Computed values

Task: estimate the r2SCAN result for Cd2 Pb1 Se4 Zn1 [P1, #1] (P1 order with 54% unlike pairs).
Answer: cell volume per atom 27.7 A^3/atom

Q: What does r2SCAN give for Ge1 Hf3 Si3 Zr1 [Pm, #6]?
A: The formation energy per atom is -0.84 eV per atom.